compound & space group & theory & result \\
\hline
SrIn4Ge2 & Cmmm & DFT (r2SCAN) & number of 5s electrons per indium atom in filled states 1.3; occupied In 5s band center relative to the Fermi level -4.66 eV; number of 5p electrons per indium atom in filled states 1.8; occupied In 5p band center relative to the Fermi level -3.73 eV; number of 4s electrons per germanium atom in filled states 1.5; occupied Ge 4s band center relative to the Fermi level -8.20 eV \\
Tutton salt K2Mg(SeO4)2·6H2O & - & DFT (r2SCAN) & number of 3p electrons per potassium atom in filled states 6.0; potassium 3p band centre (filled states only, valence band top at zero) -10.64 eV; number of 1s electrons per hydrogen atom in filled states 0.4; hydrogen 1s band centre (filled states only, valence band top at zero) -6.26 eV; number of 4p electrons per selenium atom in filled states 1.4; selenium 4p band centre (filled states only, valence band top at zero) -4.62 eV \\
Y4SnAsS2 & Imma & DFT (r2SCAN) & number of 4d electrons per yttrium atom in filled states 2.0; number of 5s electrons per tin atom in filled states 1.3; occupied Sn 5s band center relative to the Fermi level -7.51 eV; number of 5p electrons per tin atom in filled states 3.2; occupied Sn 5p band center relative to the Fermi level -1.79 eV; number of 4s electrons per arsenic atom in filled states 1.5 \\
intermetallic CoRuGa2 & P4/mmm & DFT (r2SCAN) & number of 4p electrons per gallium atom in filled states 2.2; occupied Ga 4p band center relative to the Fermi level -4.29 eV \\